First-principles data

formula	system	method	remark	thermodynamically stable charge state for all Fermi levels in the gap of amorphous InGa₃Zn₂O₈ [e]
oxygen vacancy near the a-HfO₂/a-InGa₃Zn₂O₈ interface	5.8 Å into the amorphous HfO2 from interface 1	TASK	one site in one model; shallow levels aren't counted; a lower structure may be missing	2